HSE06+D3 predicts that a nanosheet of GaInS<sub>2</sub>Se [Cmc2<sub>1</sub>, #36] (3 layers) (remark: doubtful: the cell may not be fully relaxed) has a VBM depth below vacuum of 6.99 eV.